Computed values

- aluminium monosulfide (AlS), two-dimensional (2D) nanosheet: r2SCAN meta-GGA ionization energy 5.58 eV
- Sn2ZrPtS4Se4, two-dimensional (2D) nanosheet, uniaxially strained in-plane by +3%, normal to a shortest lattice vector, remaining dimensions unchanged: r2SCAN meta-GGA ionization energy 6.29 eV
- gallium monosulfide (GaS), two-dimensional (2D) nanosheet, uniaxial Δa/a0 = +1.6%, with a the shortest lattice vector: PW91 ionization energy 6.25 eV
- TiSn3S7Se, sheet: HSE03 ionization energy 6.96 eV
- BiInSe2Te, two-dimensional (2D) nanosheet: PBE0@PBE (remark: doubtful) ionization energy 6.39 eV
- gallium monotelluride (GaTe), two-dimensional (2D) nanosheet, constrained to the GaSe lattice: r2SCAN meta-GGA ionization energy 4.67 eV
- bismuth(III) iodide (BiI3), two-dimensional (2D) nanosheet: PW91 ionization energy 6.43 eV
- W2Se3S, two-dimensional (2D) nanosheet, +2% equibiaxial in-plane strain: GGA-PBE ionization energy 5.30 eV